First-principles data

formula	symmetry	method	site magnetic moment (max.) [Bohr magnetons]	net magnetization [T]	ferromagnetic stabilization energy relative to the lowest competing magnetic order [meV per magnetic atom]
Mg<sub>4</sub>NiO<sub>5</sub>	P-3m1	r2SCAN+U	1.68	0.00	-90
MnGa2GeN4	I-42m	r2SCAN+rVV10	3.87	0.00	-20